First-principles data

V_O with NH added, near the amorphous HfO2/amorphous In2O3 interface, depth in a-In2O3 = 0.6 Å, relative to interface 1 | HSE06 (remark: one site in one model; the glass itself may hold the carrier; the passivant doesn't stay bonded at the defect; the defect moves or rebonds away from this site; includes a wider rearrangement of the stack; this method missed its lab check) | transition level above valence band of amorphous In2O3 (+5/+2): 1.55 eV